First-principles data

Compound; Symmetry; System; Method; Remark; Surface energy per unit area [J/m2]
SrCeI4; C2/c; (100) surface, 4.2 Å film; DFT (PBEsol); -; 0.33
bismuth aluminum oxide BiAlO3; Pcca, no. 54; (001) surface plane, 19.6 Å film; SOGGA; doubtful: it includes the strain energy of another functional's geometry; 1.58
WMoPd4 intermetallic; P4/mmm, no. 123; (101) surface plane, 10.6 Å film; PET-OMat-S (machine-learned potential); -; 2.00
Cu3Al; P3m1; (11-20) surface, 4.0 Å film; r2SCAN+D4; -; 1.85
Sr2Pd2Zn3 intermetallic; C2/m, no. 12; (010) surface plane, 10.3 Å film; DFT-LDA; doubtful: it includes the strain energy of another functional's geometry; 1.28
titanium tin oxide Ti6Sn2O; Fm-3m, no. 225; (111) surface plane, 19.1 Å film; r2SCAN+D3(BJ); -; 2.06
barium palladium oxide BaPdO3; P63mc, no. 186; (11-20) surface plane, 8.5 Å film; r2SCAN+rVV10; -; 1.01
In2GeSTe2; I4mm; (110) surface, 11.8 Å film; HISS; doubtful: it includes the strain energy of another functional's geometry; 0.03